| formula | space group | theory | remark | MgCdSeTe–ZnCdSeTe mixing energy (R3m endmembers as reference) [meV per atom] |
|---|---|---|---|---|
| Mg2ZnCd3Se3Te3 | Cm, no. 8 | DFT (LDA) | doubtful: it includes the strain energy of another functional's geometry | 1.024 |